Crystal	System	Functional	Remark	Lowest segregation energy E$_{seg}$,min with respect to the most stable solute site in bulk Mo (negative if bound) [eV]
Zn-decorated Σ9 (114)[1$\bar{1}$0] symmetric tilt grain boundary in bcc Mo	1.19 at/nm² of solute	DFT (PBEsol)	the same calculation in r2SCAN missed its lab check	-0.66